DFT results

[r²SCAN] Y4Mg3Ni (P4/mmm): average Bader volume of Y = 21.7 Å³, average Bader volume of Mg = 29.0 Å³, average Bader volume of Ni = 29.3 Å³